DFT results

1. hafnium zirconate in Pc, La-on-Hf substitution next to an Y-on-Zr substitution, polar orthorhombic phase, Hf and Zr in alternate (001) planes, charge -1, spin 1/2, about C1 symmetry, nucleus: O with 2 Hf at 2.13 to 2.20 Å, 1 Zr at 2.27 Å and 1 O at 2.28 Å, with the most spin: HSE06 (remark: this charge is never the stable one; the defect's images may have set the spin's place) net p spin on the atom (in its PAW sphere) 0.466 electrons
2. alpha-quartz silicon(IV) oxide, N-on-O substitution next to a Na interstitial, charge -1, spin 1/2, about C1 symmetry, nucleus: O with 2 Si at 1.59 to 1.71 Å, 1.71 Å from the atom with the most spin: HSE06 (remark: this charge is never the stable one) net p spin on the atom (in its PAW sphere) 0.081 electrons
3. 2H-aluminium nitride, B-on-Al substitution next to a Ge-on-Al substitution, charge 0, spin 1/2, about C1 symmetry, nucleus: N with 3 Al at 1.88 to 1.90 Å and 1 Ge at 1.95 Å, 1.95 Å from the atom with the most spin: HSE06 (remark: this charge is never the stable one) net p spin on the atom (in its PAW sphere) 0.036 electrons
4. alpha-quartz germanium oxide in P3121, Al-on-Ge substitution next to a P-on-Ge substitution, charge +1, spin 1/2, about C1 symmetry, nucleus: O with 1 Al at 1.69 Å and 1 Ge at 1.72 Å, 2.73 Å from the atom with the most spin: HSE06 (remark: HSE06, which gave the structure, may spread the hole too far) net p spin on the atom (in its PAW sphere) 0.050 electrons
5. theta-aluminium oxide, F-on-O substitution next to a Mg-on-Al substitution, charge -1, spin 1/2, on the O site with 3 Al at a mean 1.83 Å and the Al site with 6 O at a mean 1.93 Å, about C1 symmetry, nucleus: O with 3 Al at 1.77 to 1.80 Å, 1.77 Å from the atom with the most spin: HSE06 (remark: this charge is never the stable one) net p spin on the atom (in its PAW sphere) 0.051 electrons
6. BN in F-43m, Si on B's site next to a vacancy of N, charge +1, spin 1/2, about Cs symmetry, nucleus: N with 4 B at 1.55 to 1.57 Å, 1.55 Å from the atom with the most spin, mean of 2 alike: HSE06 net p spin on the atom (in its PAW sphere) 0.011 electrons
7. beta-Ga2O3 in C2/m, Pd on Ga's site, charge -1, spin 1, on the Ga site with 6 O at a mean 2.00 Å, about Cs symmetry, nucleus: O with 2 Ga at 1.79 Å and 1 Pd at 2.12 Å, 2.12 Å from the atom with the most spin: HSE06 net p spin on the atom (in its PAW sphere) 0.053 electrons
8. tetragonal SrTiO3 in I4/mcm, W on Ti's site, charge +1, spin 1/2, about C1 symmetry, nucleus: O with 1 Ti at 1.95 Å, 1 W at 1.97 Å and 2 Sr at 2.74 to 2.76 Å, 1.97 Å from the atom with the most spin: HSE06 (remark: some of the distortion may be the host's own) net p spin on the atom (in its PAW sphere) -0.004 electrons
9. polar orthorhombic hafnium dioxide in Pca21, Sr-on-Hf substitution next to a H interstitial, charge 0, spin 1/2, about C1 symmetry, nucleus: O with 1 O at 2.06 Å, 2 Hf at 2.08 to 2.09 Å and 1 Sr at 2.32 Å, with the most spin: HSE06 (remark: this charge is never the stable one; the electron may be partly the host's own) net p spin on the atom (in its PAW sphere) 0.510 electrons
10. monoclinic zirconium oxide in P21/c, Ni-on-Zr substitution, charge -2, spin 1, about C1 symmetry, nucleus: O with 2 Zr at 2.01 to 2.09 Å and 1 Ni at 2.11 Å, 2.11 Å from the atom with the most spin: HSE06 net p spin on the atom (in its PAW sphere) 0.027 electrons
11. wurtzite gallium mononitride in P63mc, B-on-Ga substitution next to a Fe-on-Ga substitution, charge -1, spin 2, about C1 symmetry, nucleus: N with 3 Ga at 1.91 Å and 1 Fe at 2.06 Å, 2.06 Å from the atom with the most spin: HSE06 net p spin on the atom (in its PAW sphere) 0.024 electrons
12. rutile (titanium(IV) oxide), Al-on-Ti substitution next to a H interstitial, charge -1, spin 1/2, about C1 symmetry, nucleus: O with 3 Ti at 1.87 to 2.03 Å, 2.03 Å from the atom with the most spin, the higher in isotropic coupling's size of 2 such: HSE06 net p spin on the atom (in its PAW sphere) -0.008 electrons
13. MgO in Fm-3m, N on O's site next to N on O's site, charge +3, spin 1/2, about C2v symmetry, nucleus: N with 1 N at 1.19 Å and 4 Mg at 1.98 to 2.51 Å, part of the defect, 1.19 Å from the atom with the most spin: HSE06 net p spin on the atom (in its PAW sphere) 0.278 electrons
14. disilicon dinitride oxide in Cmc21, Mn-on-Si substitution, charge 0, spin 3/2, about C1 symmetry, nucleus: N with 2 Si at 1.73 Å and 1 Mn at 1.81 Å, 1.81 Å from the atom with the most spin: HSE06 net p spin on the atom (in its PAW sphere) -0.048 electrons
15. cubic yttrium(III) oxide, Ti-on-Y substitution, charge +2, spin 1/2, on the Y site with 6 O at a mean 2.28 Å, about C1 symmetry, nucleus: O with 3 Y at 2.25 to 2.36 Å, with the most spin: HSE06 net p spin on the atom (in its PAW sphere) 0.654 electrons
16. hexagonal La2O3 in P-3m1, Ti on La's site, charge +2, spin 1/2, about Cs symmetry, nucleus: O with 1 Ti at 1.83 Å and 3 La at 2.57 to 2.79 Å, 2.97 Å from the atom with the most spin, mean of 2 alike: HSE06 net p spin on the atom (in its PAW sphere) 0.028 electrons